Computed values

r2SCAN+rVV10 run on clean GaN(10-10), etch step CCl4(g) → CCl3 (on 2 Ga) + Cl (on 1 Ga), where the CCl3 is held only through its Cl, with no bond from its C to the surface (CCl4 breaking its C-Cl bond), lateral cell size: 0.99 nm² (remark: a structure isn't fully relaxed; charges from the smooth valence density) finished: Σq_Bader (gas-derived atoms, TS) = -0.17 e
r2SCAN+rVV10 run on clean monoclinic ZrO2(-111), reaction AlMe2(OiPr) → AlMe(OiPr)* + Me* (dissociative adsorption), computational cell spanning 1.33 nm^2 (remark: charges from the smooth valence density) finished: q_Bader of the atoms that came from the gas, at the transition state = 0.23 e, summed Bader charge of the atoms from the gas phase in the adsorbed-product state = 0.33 e
r2SCAN+rVV10 run on clean In0.5Ga0.5As(110), etch step COF2(g) → COF (on 1 As) + F (on 1 In) (COF2 breaking its C-F bond), lateral cell size: 1.46 nm² (remark: the alloy is an ordered stand-in; the saddle covers only a later part of the step; charges from the smooth valence density) finished: Σq_Bader (gas-derived atoms, TS) = -0.97 e
r2SCAN+rVV10 run on clean monoclinic HfO2(-111), reaction BCl3 → BCl2* + Cl* (dissociative adsorption), computational cell spanning 1.31 nm^2 (remark: charges from the smooth valence density) finished: q_Bader of the atoms that came from the gas, at the transition state = 0.08 e, summed Bader charge of the atoms from the gas phase in the adsorbed-product state = 0.11 e